First-principles data

At the HSE06 level, the (100) surface of perovskite CaNbO3 (t_film = 11.3 Å) shows a N(E) within ~0.2 eV of EF of 0.324 states/eV per atom.
At the PBEsol level, BaAl2Si2 (barium aluminum silicide) (space group I4/mmm, No. 139) shows a lattice parameter a of 4.262 angstrom and a c-axis lattice parameter of 11.68 angstrom.
According to AM05, a Cr_{V} center in VP2O7 (space group P2_1, No. 4) (1-in-4 replacement) (remark: doubtful: it includes the strain energy of another functional's geometry) has a substitution energy E_sub of 1.31 eV.
According to AM05, the (100) surface of Zr2AuC (zirconium gold carbide) (space group Cmcm, No. 63) (t_film = 4.9 Å) has an electron work function of 3.14 eV.
At the PBEsol level, a (100) film of BaAg2Ge2 (about 9 Å thick, with Cu for the outermost Ag) shows a N(E) within ~0.2 eV of EF of 0.467 states/eV per atom.
According to LAK, a neutral Ti_{Ta} center (site 2 of 2) in TiTa2NbC4 (titanium tantalum niobium carbide) (space group R3m, No. 160) (32 atoms/cell) has a N(E) within ~0.4 eV of EF of 0.306 states/eV per atom.
At the r2SCAN level, Ga substituting for Co (site 4 of 4) in Co7Cu (space group R-3m) (14.3% Ga) shows a N(E) within ~0.4 eV of EF of 0.654 states/eV per atom, a spin polarization P close to the Fermi level of -59.17 %, a M_tot per cell of 11.03 μB and a highest spin magnetic moment among all atomic sites of 1.984 μB.
According to PBEsol, the (11-20) surface of BaGdO2 (barium gadolinium oxide) (space group R-3m, No. 166) (t_film = 3.5 Å) has a surface energy of 0.70 J m-2.